{"formula": "diffusion of O along the fcc Rh Σ5 (310)[001] symmetric tilt GB", "xc": "PBEsol", "remark": "the same calculation in r2SCAN missed its lab check", "energy of substitutional O relative to the lowest-energy O configuration there [eV]": 0.44, "interstitial O energy relative to the most stable O site there [eV]": 0.00}